Calculated properties

* α-cristobalite SiO2(101) surface with 4.9 single silanol groups/nm², reaction O-Sn(iPr)(NMe2)2* + NH3 → O-Sn(iPr)(NH2)(NMe2)* + HNMe2 (co-reactant's ligand exchange; following O-H* + Sn(iPr)(NMe2)3 → O-Sn(iPr)(NMe2)2* + HNMe2; the grafted Sn is bonded to one O of the surface), periodic cell with a 1.63 nm² cross section: HSE06-D3(BJ)//r²SCAN+rVV10 with a ωB97M-V cluster correction (remark: r2SCAN+rVV10 missed its lab check on barriers; a higher saddle may lie on the way; a lower path may exist; the saddle covers only part of the step) activation barrier (from the adsorbed state) 0.68 eV, transition-state energy (relative to the separated reactants) 0.02 eV, reverse barrier (from the adsorbed products) 0.34 eV, overall barrier (largest rise from any state to a later one, desorption included) 0.85 eV
* β-Si3N4(0001) at surface densities of 6.0 F nm⁻² and 6.0 NH nm⁻², etch step (*N)2SiF2 + CF4(g) → (*N)SiF3 + *N(CF3) (CF4 breaking the Si-N back bond; once the site has reacted with 1 HF; the site also has a dative bond to *NH2), periodic slab with a lateral area of 1.50 nm²: rev-vdW-DF2//r²SCAN+rVV10 (remark: r2SCAN+rVV10 missed its lab check on barriers) activation barrier (from the adsorbed state) 3.04 eV, transition-state energy (relative to the separated reactants) 2.88 eV, reverse barrier 2.61 eV, overall barrier (largest rise from any state to a later one) 3.04 eV
* hydroxylated (0001) surface of wurtzite ZnO, with bridging OH at 5.6 nm⁻², etch step *Zn + *OH + HF(g) + H2O(g) → *Zn-F + H2O(g) + H2O(g) (HF turning OH into H2O, with H2O as the proton's relay), periodic slab with a lateral area of 1.08 nm²: RPBE//r²SCAN+rVV10 (remark: not checked against measurements; a higher saddle may lie on the way; other bonds change too; the polar slab has an unscreened field; the saddle covers only a later part of the step) activation barrier (from the start of the path) 0.30 eV, transition-state energy (relative to the separated reactants) -1.45 eV
* clean InP(001)-2×4 with mixed dimers, reaction Bi(CH3)3(g) → Bi(CH3)2* + CH3* (dissociative adsorption; Bi(CH3)2 goes to the In atom and CH3 to the P atom) at the two atoms of one dimer (bare In and bare P), 2.77 nm² cell: RPBE//r²SCAN+rVV10 (remark: r2SCAN+rVV10 missed its lab check on barriers) activation barrier (from the adsorbed state) 2.06 eV, transition-state energy (relative to the separated reactants) 1.97 eV, reverse barrier 2.71 eV
* GaN(0001) with three Cl for every four top Ga atoms, ligand transfer Cl* + Hhfac → hfac* + HCl, which hands hfac to a top Ga atom (originally bonded to 3 N and 2 Cl), lateral cell area of 1.05 nm²: rev-vdW-DF2//r²SCAN+rVV10 (remark: r2SCAN+rVV10 missed its lab check on barriers; a higher saddle may lie on the way; a lower path may exist; the polar slab has an unscreened field) activation barrier (from the adsorbed state) 1.65 eV, transition-state energy (relative to the separated reactants) 1.24 eV
* bare (-111) surface of monoclinic ZrO2, reaction Zr(NMe2)4 → Zr(NMe2)3* + NMe2* (dissociative adsorption), periodic cell with a 1.33 nm² cross section: HSE06-D3(BJ)//r²SCAN+rVV10 (remark: r2SCAN+rVV10 missed its lab check on barriers; a higher saddle may lie on the way; a lower path may exist; other bonds change too; the saddle covers only a later part of the step) activation barrier (from the adsorbed state) 1.10 eV, transition-state energy (relative to the separated reactants) -2.87 eV
* amorphous HfO2 with 6.7 F per nm², ligand transfer F* + Sn(acac)2 → acac* + SnF(acac), which hands acac to a top Hf atom (originally bonded to 5 F and 1 O), 1.19 nm² cell: HSE06-D3(BJ)//r²SCAN+rVV10 (remark: r2SCAN+rVV10 missed its lab check on barriers; a higher saddle may lie on the way; a lower path may exist; one patch of a glass that a learned potential made; the saddle may be that of another motion; the surface is metastable, as it has a lower form) activation barrier (from the adsorbed state) 0.72 eV, transition-state energy (relative to the separated reactants) -1.06 eV, reverse barrier (from an intermediate) 0.59 eV
* clean AlN(10-10), reaction PH3(g) → PH2* + H* (dissociative adsorption; PH2 goes to the Al atom and H to the N atom) at two bonded surface atoms (bare Al and bare N), 1.23 nm² cell: rev-vdW-DF2//r²SCAN+rVV10 (remark: r2SCAN+rVV10 missed its lab check on barriers) activation barrier (from the adsorbed state) 0.83 eV, transition-state energy (relative to the separated reactants) -0.25 eV, reverse barrier 2.07 eV
* H-covered Ge(110), reaction Si2Cl6(g) + H* → SiCl3* + SiHCl3(g) (exchange with a surface group; the two bonds swap partners) at a surface Ge atom, 1.36 nm² cell: HSE06-D3(BJ)//r²SCAN+rVV10 (remark: not checked against measurements) activation barrier (from the adsorbed state) 2.34 eV, transition-state energy (relative to the separated reactants) 1.81 eV, reverse barrier (from the adsorbed products) 2.81 eV, overall barrier (largest rise from any state to a later one, desorption included) 2.34 eV
* hydroxyl-terminated α-Al2O3(0001), 15.3 bridging OH per nm², reaction O-H* + Cu(hfac)2 → O-Cu(hfac)* + Hhfac (first ligand exchange), 1.37 nm² slab cell: ωB97M-V//r²SCAN+rVV10 (remark: r2SCAN+rVV10 missed its lab check on barriers; crowded by its periodic images) activation barrier (from the adsorbed state) 1.28 eV, transition-state energy (relative to the separated reactants) -0.85 eV, reverse barrier (from the adsorbed products) 0.10 eV
* clean GaAs(110), reaction SiH4(g) → SiH3* + H* (dissociative adsorption; SiH3 goes to the As atom and H to the Ga atom) at two top atoms that face each other across a trough (bare Ga and bare As), 1.35 nm² cell: RPBE//r²SCAN+rVV10 (remark: r2SCAN+rVV10 missed its lab check on barriers) activation barrier (from the adsorbed state) 0.85 eV, transition-state energy (relative to the separated reactants) 1.01 eV, reverse barrier 0.63 eV, overall barrier (largest rise from any state to a later one) 1.01 eV
* hydrogen-terminated silicon (110) with one Si-H bond per top-layer atom, etch step (*Si)(*SiH)2SiF + HF(g) + H2O(g) → (*Si)(*SiH)SiF2 + *SiH2 + H2O(g) (HF breaking the Si-Si chain bond, with H2O as the proton's relay), periodic slab with a lateral area of 1.25 nm²: rev-vdW-DF2//r²SCAN+rVV10 (remark: r2SCAN+rVV10 missed its lab check on barriers; a lower path may exist) activation barrier (from the adsorbed state) 1.73 eV, transition-state energy (relative to the separated reactants) 0.95 eV, reverse barrier (from the adsorbed products) 1.41 eV